compound	system	theory	remark	result
an N dangling bond (backed by two Si) near the interface of Si3N4 on GaN(1-100)	1.5 Å into the amorphous Si3N4 from interface 1, Fermi level at the VBM of GaN, against H2 molecules	r2SCAN	one site in one model; not checked against measurements	formation energy relative to the H-passivated site (q = +1) 0.91 eV; formation energy relative to the H-passivated site (q = 0) 1.80 eV; formation energy relative to the H-passivated site (q = -1) 3.69 eV
2Si+1Ga-backed N dangling-bond trap near Si3N4 on polar-face Al0.25Ga0.75N	1.3 Å into the amorphous Si3N4 from interface 1, the metal face, (0001), of Al0.25Ga0.75N against Si3N4, Fermi level at the VBM of Al0.25Ga0.75N, against H2 molecules	HSE06	one site in one model; the carrier is trapped on other atoms nearby; not checked against measurements	formation energy relative to the H-passivated site (q = 0) 2.21 eV